| Compound | Functional | Band offset CBM(In0.6875Al0.3125P) − CBM(In0.375Ga0.625As) [eV] | Band offset VBM(In0.375Ga0.625As) − VBM(In0.6875Al0.3125P) [eV] | Calculated band gap Eg of In0.375Ga0.625As [eV] | Calculated band gap Eg of In0.6875Al0.3125P [eV] |
|---|---|---|---|---|---|
| In0.375Ga0.625As/In0.6875Al0.3125P on In0.25Ga0.75As(110) | HSE06+SOC | 0.596 | 0.686 | 0.800 | 2.08 |